Calculated properties

PET-OMAD-S+D3(BJ) (machine-learned potential) gives SiTe (Cmc21) (-3% biaxial strain in the (010) plane) (remark: doubtful: it relaxed to a cell whose proportions differ from the given one's by over 8%) a frequency of the lowest Γ-point optical mode (negative values denote imaginary frequencies) of 47.42 cm-1. GGA-PBEsol gives Ni₂FeMgC (P4/mmm, no. 123) (-1% strain applied along the [100] axis) a frequency of the lowest Γ-point optical mode (negative values denote imaginary frequencies) of 108.6 cm-1. PET-MAD-S 1.6 (machine-learned potential) predicts that Sn2SiGe5 (Cm) (+3% biaxial strain in the (001) plane, other dimensions held) has a frequency of the lowest Γ-point optical mode (negative values denote imaginary frequencies) of 56.74 cm-1. r²SCAN predicts that Pb₂SeTe (R3̄m, no. 166) has a frequency of the lowest Γ-point optical mode (negative values denote imaginary frequencies) of 14.26 cm-1. SevenNet-l3i5 (machine-learned potential) predicts that AlTl₂KF₆ (Fm3̄m, no. 225) has a frequency of the lowest Γ-point optical mode (negative values denote imaginary frequencies) of -52.67 cm-1. HSE06 predicts that CaScLi2Ga2 (P-3m1) (+1.5% biaxial strain in the (0001) plane) has a frequency of the lowest Γ-point optical mode (negative values denote imaginary frequencies) of 79.26 cm-1. r²SCAN predicts that PbFCl-type SrFI has a frequency of the lowest Γ-point optical mode (negative values denote imaginary frequencies) of 56.29 cm-1, a mean high-frequency relative permittivity of 3.233, a mean long-wavelength refractive index of 1.798 and an extraordinary minus ordinary refractive index of -0.093. PET-OMAD-S (machine-learned potential) predicts that CdRh₅ (P4/mmm, no. 123) (-1.2% strain applied along the [110] axis) has a frequency of the lowest Γ-point optical mode (negative values denote imaginary frequencies) of 81.49 cm-1. HSE06 predicts that Y3Zn2Ga (P4/mmm) has a frequency of the lowest Γ-point optical mode (negative values denote imaginary frequencies) of 84.46 cm-1. PET-OMAD-S (machine-learned potential) gives In₅PdSc (P4/mmm, no. 123) a frequency of the lowest Γ-point optical mode (negative values denote imaginary frequencies) of 70.73 cm-1. BEEF-vdW predicts that Ga₄NAs₂Sb (I4̄, no. 82) has a frequency of the lowest Γ-point optical mode (negative values denote imaginary frequencies) of 75.26 cm-1. GGA-PBEsol gives In2Ga4P3Bi3 (P3m1) a frequency of the lowest Γ-point optical mode (negative values denote imaginary frequencies) of 18.54 cm-1. HSE06 predicts that half-Heusler RuZrTe has a frequency of the lowest Γ-point optical mode (negative values denote imaginary frequencies) of 188.0 cm-1. GGA-PBEsol gives Na₄KF₅ (R3̄m, no. 166) a frequency of the lowest Γ-point optical mode (negative values denote imaginary frequencies) of 75.93 cm-1, a mean high-frequency relative permittivity of 1.946, a mean long-wavelength refractive index of 1.395 and an extraordinary minus ordinary refractive index of 0.001. GGA-PBEsol gives Ru₂Ni₂Sr₂Si₃Ge (C2, no. 5) a frequency of the lowest Γ-point optical mode (negative values denote imaginary frequencies) of 111.3 cm-1. PET-OMat-S+D3(BJ) (machine-learned potential) gives AgCuB₂S₄ (I4̄, no. 82) (+1.2% biaxial strain parallel to (100)) a frequency of the lowest Γ-point optical mode (negative values denote imaginary frequencies) of 56.64 cm-1.